rhombohedral Li7 Mg1 N3 (R3̄m, rhombohedral) was studied in r2SCAN, where its density equals 1.94 g/cc, its energy relative to competing phases equals 20 meV atom⁻¹ and its atomisation energy per atom equals 2.98 eV/atom. Within r2SCAN, cubic Hf4 Os3 Si1 (Im3̄m, cubic) is found to have a density of 15.82 g/cc, an energy relative to competing phases of 246 meV atom⁻¹, an atomisation energy per atom of 7.37 eV/atom and a D(EF) of 0.59 per eV per atom. pyrochlore Gd₂Hf₂O₇ was studied in r2SCAN, where its density equals 8.90 g/cc, its energy relative to competing phases equals -1 meV atom⁻¹ and its atomisation energy per atom equals 7.49 eV/atom. Within r2SCAN, BaSrSn2N4 (I-4) is found to have a density of 6.04 g/cc, an energy relative to competing phases of 58 meV atom⁻¹ and an atomisation energy per atom of 4.14 eV/atom. Within LDA, LaPtSn (P63/mmc) is found to have a density of 10.85 g/cc and a D(EF) of 0.52 per eV per atom. Within r2SCAN, BeCr2Se4 (Fd-3m) is found to have a density of 5.31 g/cc, an energy relative to competing phases of 4 meV atom⁻¹ and an atomisation energy per atom of 3.84 eV/atom. Within r2SCAN, Lu2PtGe6 (C2/m) (no spin) is found to have a density of 9.44 g/cc, an atomisation energy per atom of 4.75 eV/atom and a D(EF) of 0.18 per eV per atom. Within r2SCAN+rVV10, cubic Cr1 Sb1 Te1 (P2₁3, cubic) is found to have a density of 6.85 g/cc, an energy relative to competing phases of 30 meV atom⁻¹ and an atomisation energy per atom of 3.28 eV/atom.